According to LDA, Y3Mn2Ge7 (Cmmm, No. 65) (remark: doubtful: it includes the strain energy of another functional's geometry) has a formation energy per atom of -0.54 eV atom⁻¹.
At the HSE level, Ca2Mg3Ir (P63/mmc) (remark: doubtful: it includes the strain energy of another functional's geometry) shows a formation energy per atom of -0.21 eV atom⁻¹.
At the OFR2 level, InGa3N3As (Cm, No. 8) (remark: doubtful: it includes the strain energy of another functional's geometry) shows a formation energy per atom of -0.18 eV atom⁻¹.
According to SevenNet-0+D3(BJ) (machine-learned potential), Sn3ZnO4 (Amm2, No. 38) (remark: doubtful: it relaxed to a cell whose proportions differ from the given one's by over 8%) has a formation energy per atom of -1.31 eV atom⁻¹.
According to HSE, Sc3Au2Al2Zn2 (Cm) (remark: doubtful: it includes the strain energy of another functional's geometry) has a formation energy per atom of -0.64 eV atom⁻¹.
At the OFR2 level, HfTi2Fe3IrRh2Ga3 (Cm, No. 8) (remark: doubtful: it includes the strain energy of another functional's geometry) shows a formation energy per atom of -0.64 eV atom⁻¹.
At the rev-vdW-DF2 level, BaAu5 (P6/mmm) (remark: doubtful: it includes the strain energy of another functional's geometry) shows a formation energy per atom of -0.32 eV atom⁻¹.
At the GGA-PBEsol level, SrPd4Si4 (I4/m, No. 87) shows a formation energy per atom of -0.71 eV atom⁻¹.
According to SOGGA11, V3WRh8 (C2/m, No. 12) (remark: doubtful: it includes the strain energy of another functional's geometry) has a formation energy per atom of -0.30 eV atom⁻¹.
At the MACE-MPA-0 (machine-learned potential) level, MnFeCo3Ni3 (C2/m, No. 12) shows a formation energy per atom of -0.04 eV atom⁻¹.
According to HSE, SnGe2Se6 (C2/c) has a formation energy per atom of -0.30 eV atom⁻¹.
According to r2SCAN+rVV10, Ni5Si2 (Cccm, No. 66) has a formation energy per atom of -0.44 eV atom⁻¹. Experimentally, Ni5Si2 (P321) has a formation enthalpy of -72 kcal/mol (298 K).